DFT results

Pca2₁ Hf₀.₅Zr₀.₅O₂, (011) film, -1% biaxial strain, one Hf₁₆Zr₁₆O₆₄ SQS
functional: r2SCAN
remark: not checked against measurements
mean static relative permittivity at constant strain: 22.9
out-of-plane static dielectric constant at fixed strain: 24.7
mean optical dielectric constant: 4.88
εaa(0) at fixed strain, a being the long axis: 19.8
ε22^S (static): 25.1
low-frequency dielectric constant along [001], the polar axis, at constant strain: 23.7

amorphous TiO2 with 4.1 OH per nm², tricarbonyl(trimethylenemethane)ruthenium adsorbed on a full inhibitor layer of aniline (bound by aniline + OH* → C6H6N* + H2O; 2.7 per nm²), 1.46 nm² cell
functional: rev-vdW-DF2//r²SCAN+rVV10
remark: not checked against measurements; one patch of a glass that a learned potential made
molecular adsorption energy (negative if bound): -0.80 eV

porous organosilicate glass (SiCOH) with a CH3:Si ratio of 2:3 (Si₂₇C₁₈O₄₅H₅₄ model), one Xe atom
functional: transition-state theory on r²SCAN+rVV10
remark: not checked against measurements; the glass is a bond-switching model; uncertain by an order of magnitude or more; a real film may be far more permeable; in some cells the gas only turns or shifts at the saddle, or one of the path's saddles is unconfirmed, so the barrier may be too low, or the top is approximate, as no saddle converged
log₁₀[P/(mol m⁻¹ s⁻¹ Pa⁻¹)] for the dilute gas at 25 °C, 5-cell median: -12.7
log₁₀[P/(mol m⁻¹ s⁻¹ Pa⁻¹)] for the dilute gas at 200 °C, 5-cell median: -13.0
log₁₀[P/(mol m⁻¹ s⁻¹ Pa⁻¹)] for the dilute gas at 400 °C, 5-cell median: -13.2

orthorhombic intermetallic ScPtZn in Cmcm, r²SCAN geometry, a < c < b setting
functional: LAK + Boltzmann transport with a constant mean free path
remark: the same calculation in r2SCAN missed its lab check; a component's sign depends on the scattering that is assumed
ordinary low-field Hall coefficient RH for B ∥ a at 295 K (negative for electrons): 0.126 ×10⁻¹⁰ m³/C
weak-field ordinary Hall coefficient at 295 K with the magnetic field along the b axis: 0.776 ×10⁻¹⁰ m³/C
low-field ordinary Hall coefficient RH at 295 K for B ∥ c: 0.287 ×10⁻¹⁰ m³/C
ordinary RH at 295 K (low-field limit, directional average, negative if electron-like): 0.396 ×10⁻¹⁰ m³/C

AlCl₂(a) → AlCl(a) + Cl(a) on RhAl(110)-Al/Rh
functional: rev-vdW-DF2
remark: this method missed its lab check
transition-state energy relative to the adsorbed reactant: 0.13 eV

amorphous In-Ga-Zn-O (In:Ga:Zn = 4:1:1), O atom (bonded to 3 In; 3.80 Å from the defect) at an O vacancy holding two H (charge +2; as one H on metal and a hydroxyl; the missing O was bonded to 4 In; nearest metals In at 2.1 Å, In at 2.2 Å, In at 2.3 Å, In at 2.7 Å and In at 3.6 Å)
functional: r2SCAN
remark: not checked against measurements; a learned potential made the glass; includes a lasting rearrangement of the glass; without the cell's charged background, about 0.2 eV higher per unit of positive charge; with the core hole its sign may differ
O 1s binding energy shift in the initial-state approximation, relative to the O mean in the pristine film: -0.22 eV
initial-state ΔBE(O 1s) vs. the same atom without the defect: -0.03 eV

wurtzite GaN, substitutional lithium impurity at the gallium site, lowest-energy configuration for each charge state
functional: DD-r²SCAN
remark: not checked against measurements
acceptor ionization energy (0/−1): 0.89 eV
pressure coefficient of ε(0/-1) − EV: -7 meV/GPa
pressure coefficient of the (0/-1) transition level relative to the conduction band, as depth below the CBM: 45 meV/GPa
experiment: GaN (P63mc): defect level above the valence band 0.75 eV (for Li, acceptor)

a-Al₂O₃ with an OH site density of 7.2 sites/nm², reaction O-H* + MoCl5 → O-MoCl4* + HCl at a full inhibitor layer of trichloro(propyl)silane (bound by Si(nPr)Cl3 + H* → SiC3H7Cl2* + HCl; 2.7 per nm²), 1.11 nm² supercell, gas pressure 10 Pa
functional: transition-state theory on optB88-vdW//r²SCAN+rVV10
remark: not checked against measurements; one patch of a glass that a learned potential made; the slab has a lower form; with estimated vibrations
activation energy of the reaction from the adsorbed state, from the local Arrhenius slope at 400 °C: 1.34 eV
log10(k/s⁻¹) from the adsorbed state at 400 °C: 1.8
log kb (base 10, backward reaction, s⁻¹) at 400 °C: 10.8
log10 of the reactive uptake coefficient at 400 °C: -7.8

beta-Ga₂O₃ in C2/m, nitrogen–hydrogen defect pair (N_O–Hᵢ), lowest-energy configuration for each charge state
functional: r2SCAN
remark: not checked against measurements
lowest eigenvalue of the elastic dipole tensor in charge state 0 (positive for lattice expansion): 2.1 eV
intermediate eigenvalue of the elastic dipole tensor in charge state 0 (positive for lattice expansion): 4.1 eV
highest principal component of the elastic dipole tensor, P_max (charge state 0, positive for expansion of the host): 5.2 eV

the reaction Co(CH2CHCH2)* + H* → Co* + CH3CHCH2* on Si-terminated CoSi2(111)
functional: harmonic transition-state theory on rev-vdW-DF2
remark: this method missed its lab check on barriers; the saddle is only one stage's, and another may be higher; DFT didn't follow the whole path
log₁₀(k1/s⁻¹), forward step, per site with θ = 1 for each adsorbed reactant, T = 200 °C: -2.0
log₁₀(k1/s⁻¹), forward step, per site with θ = 1 for each adsorbed reactant, T = 300 °C: 0.4
log₁₀(k1/s⁻¹), forward step, per site with θ = 1 for each adsorbed reactant, T = 400 °C: 2.2
lg(k_rev/s⁻¹) at 300 °C, site-normalised, unit coverages: 7.1

a shorted capacitor of wurtzite Al0.67Sc0.33N (0001) between Rh-ended RhAl(001) electrodes, 8 cation planes thick, ordered alloy with zigzag chains of the rarer cation, CsCl-type RhAl strained to fit the film, abrupt single-domain model
functional: r²SCAN+rVV10
remark: not checked against measurements
minimum principal strain of the electrode matched to the film (tensile positive): -5.3 %
algebraically larger principal strain of the electrode made commensurate with the film (compression negative): -1.1 %

the product complex of the gas-phase abstraction RuOF4 + CH3 → RuOF3 + CH3F, doublet
functional: r²SCAN-D4//ωB97X-D3(BJ)
remark: not checked against measurements
298 K enthalpy referenced to the isolated reactants: -174.1 kJ mol⁻¹